Simulation summary

1. HfZr3O8 (Pm-3m): r2SCAN+D3(BJ) volume per atom 11 Å3/atom
2. Pd3CoSi8 (Cmmm), on the lattice of CoNi3Si8: DFT-PBE mean density of states in a window of roughly ±0.4 eV centred on EF 0.155 states/eV per atom
3. SnTiPb2O6 (Fm-3m), on the lattice of Ba2TiSnO6: DFT-PBEsol wavenumber of the lowest-lying optical phonon at the Brillouin zone centre (negative if imaginary) -131.1 cm^-1
4. AlCu2Ni (R-3m): DFT-PBE mean density of states in a window of roughly ±0.2 eV centred on EF 0.632 states/eV per atom, average vF 4.194 10⁵ m/s, directionally averaged bare plasma frequency 5.580 eV, bare in-plane plasma frequency ωp,ab 6.019 eV, intraband plasma energy for polarisation parallel to the c axis 4.578 eV, orientation-averaged ρλ product 8.376 10⁻¹⁶ Ω m²